r2SCAN+rVV10 gives a 2-atom Pd cluster on W(110), with half a layer of O in threefold hollows (2×1) (lowest form found, unreacted with the surface) (remark: this method missed its lab check; this method wrongly makes the bulk metal magnetic) an E<sub>f</sub>/atom, referenced to the bulk metal of 0.15 eV.
r2SCAN+rVV10 gives the band of the antisymmetric Mo-O stretch of O bonded to Mo (one mode per cell) at the reacting site after the step O-H* + MoO2Cl2 → O-MoO2Cl* + HCl on GaAs(110) with 1 ML OH atop surface Ga and 1 ML H atop surface As (one per site) (1.4 nm² cell) (remark: not checked against measurements; the product may have lower forms) an infrared band strength per cell for out-of-plane polarisation of 1.2 km/mol.
RPBE-D3//r2SCAN+rVV10 predicts that SiH3(NMe2) adsorbed on bare Si(111), with adatoms and rest atoms (2×2) (coverage 0.65 per nm², reacted: split into SiH3 (on Si) and C2H6N (on Si), 1 Si-N bond opened) (remark: the same calculation in r2SCAN+rVV10 missed its lab check; other products may be lower) has an adsorption energy of the reacted state relative to the gas-phase molecule (negative if exothermic) of -1.81 eV.
r2SCAN meta-GGA predicts that the Sb vacancy next to H at an interstitial site in GaSb (charge +2, C3v symmetry) has a H-Ga bond distance at the defect in the 64-site cell with one k-point of 1.591 angstrom and a total spin magnetic moment of 0 μ_B.
RPBE//rev-vdW-DF2 gives the reaction Ni(acac)* + H* → Ni* + Hacac* on Al-terminated NiAl(100) (Hacac: acetylacetone (enol), acac: acetylacetonate) (remark: this method puts whole depositions too far uphill) a ΔE<sub>rxn</sub> (species adsorbed separately) of 0.30 eV.
r2SCAN+rVV10 gives the reaction O-H* + SiH2(NEt2)2 → O-SiH2(NEt2)* + HNEt2 (first ligand exchange) on hydroxylated anatase TiO<sub>2</sub>(001) (4.7 terminal OH nm⁻²) (1.28 nm² cell) a product-state bond length of the newly formed Si–O bond of 1.68 angstrom.
binary-encounter-Bethe (BEB) theory on Hartree-Fock orbitals with an ωB97M-V threshold predicts that gaseous SnCl2(OH) (name: dichloro(hydroxo)tin) (remark: this method missed its lab check) has a peak total electron-impact ionisation cross-section of 11.0 Å².
HSE06 hybrid DFT predicts that interstitial Ar in cubic Sc2O3 in Ia-3 (remark: the carriers may be the host's own; a lower state may be missing; the guest may have taken a host atom's site; the host's gap may be too narrow; this method missed its lab check) has a charge-state transition level (2+/0) referenced to the VBM of 1.43 eV and a charge-state transition level (2+/0) under the CBM of 4.28 eV.
r2SCAN ΔSCF on r2SCAN+rVV10 geometries predicts that an Al atom (in C4H10AlO4; bonded to O and C, and to 3 O of the surface) of the adsorbed product of the step O-AlMe(OiPr)* + O3 → O-AlMe(OCMe2-OOOH)* (earlier: AlMe2(OiPr) monomer binds at O-H and loses Me as CH4) on hydroxylated α-Al<sub>2</sub>O<sub>3</sub>(0001) slab carrying 15.3 bridging OH groups per square nanometer of surface (coverage 0.73 per nm²) (remark: not checked against measurements; the product may have lower forms) has a ΔBE(Al 2p3/2) vs. Al bonded to O and 2 C in AlMe2(OiPr) gas of -1.80 eV, an initial-state part of the Al 2p3/2 shift (relative to Al bonded to O and 2 C in gaseous AlMe2(OiPr)) of -0.83 eV and a screening contribution to the Al 2p3/2 CLS vs. Al bonded to O and 2 C in gas-phase Me2AlOiPr of -0.97 eV.
transition-state theory with Eckart tunneling on ωB97M-V//ωB97X-D3(BJ) gives the reaction CpNi(NO)(g) + HI(g) → NiI(NO)(g) + C5H6(g) (remark: this method missed its lab check on rates; spin-contaminated) a log10(k<sub>∞</sub>/cm³ molecule⁻¹ s⁻¹) at 100 °C of -23.6, a log10(k<sub>∞</sub>/cm³ molecule⁻¹ s⁻¹) at 200 °C of -21.1, a log10(k<sub>∞</sub>/cm³ molecule⁻¹ s⁻¹) at 300 °C of -19.5 and a log10(k<sub>∞</sub>/cm³ molecule⁻¹ s⁻¹) at 400 °C of -18.3.
r2SCAN+rVV10 with HSE06 band edges predicts that Mn at an interstitial site in ZnTe (remark: a lower state may be missing; the guest may have taken a host atom's site) has a minimum stable charge q<sub>min</sub> of 0.00 e.
PBEsol ΔSCF on r2SCAN+rVV10 geometries predicts that a Si atom (bonded to 3 C and Cl) of intact adsorbed SiMe3Cl on clean (10-10) surface of GaN (coverage 1.01 per nm²) (remark: its lab check passed, but had no case like this; at best metastable, as a reacted form is lower) has an E<sub>B</sub>(Si 2p3/2) (adsorbate-free surface E<sub>vac</sub> = 0, calibrated to one experimental line) of 106.69 eV.
PBEsol on rescaled r2SCAN geometries gives an unsupported (111) film with a thickness of 0.69 nm, made of AuAl<sub>2</sub> in Fm-3m, #225 (6 atomic layers, both faces Al-terminated and cut 0.87 Å above the next Au layer) a g(E<sub>F</sub>), electronic density of states per atom at the Fermi level of 0.645 states/(eV atom).
r2SCAN meta-GGA predicts that a Ge dangling bond (backed by three Si) with added OH near the interface of SiO2 on relaxed Si0.75Ge0.25(001) (0.6 Å into the Si0.75Ge0.25 from interface 2) (remark: one site in one model; one charge is only metastable; a lower structure may be missing; the passivant doesn't stay bonded at the defect; the defect moves or rebonds away from this site; its rebonding leaves an atom further out short of a bond; its depth differs with its charge; the same calculation in HSE06 missed its lab check) has an E<sub>t</sub> − E<sub>v</sub> (0/-1), Si<sub>0.75</sub>Ge<sub>0.25</sub> of 1.40 eV, an E<sub>t</sub> − E<sub>v</sub> (0/-2), Si<sub>0.75</sub>Ge<sub>0.25</sub> of 1.04 eV and an E<sub>t</sub> − E<sub>v</sub> (-1/-2), Si<sub>0.75</sub>Ge<sub>0.25</sub> of 0.68 eV.
r2SCAN ΔSCF on r2SCAN+rVV10 geometries predicts that a C atom (in C5HF6O2; bonded to 3 F and C; C-F 1.33 to 1.38 Å, C-C 1.53 Å) of reacted hexafluoroacetylacetone (enol) (split into C5HF6O2 (on Y) and H (on O)) on fluorinated bixbyite Y2O3(111), with 3.1 bridging F per nm² (coverage 0.52 per nm²) (remark: its lab check passed, but had no case like this; other products may be lower; less sure, as electrons probably drifted into a level that the hole pulls down) has an E<sub>B</sub>(C 1s) (adsorbate-free surface E<sub>vac</sub> = 0, calibrated to one experimental line) of 297.71 eV.
r2SCAN+rVV10 predicts that the reaction Si-Si + HBr → Si-Br + H-Si of one molecule with one Si-Si bond in amorphous Si<sub>40</sub>O<sub>70</sub> (SiOₓ, x = 1.75) (at one 2.3 Å bond picked for a low product, with the attacked Si bonded to 3 O and 1 Si, and the leaving Si to 3 O and 1 Si at angles of 110°, 110° and 111° to the bond) (remark: this method missed its lab check on reaction energies; the glass is a bond-switching model) has a G(products) − G(reactants) at 25 °C with each gas at 1 bar of -0.16 eV, a G(products) − G(reactants) at 400 °C with each gas at 1 bar of 0.45 eV and a G(products) − G(reactants) at 900 °C with each gas at 1 bar of 1.24 eV.